DFT results

We ran r²SCAN on Sc₂PdSi₂ [C2/m] and found that its volume is 17.3 Å³ per atom. When half-Heusler HfRhAs [F-43m] is calculated with r²SCAN, the volume is 18.4 Å³ per atom.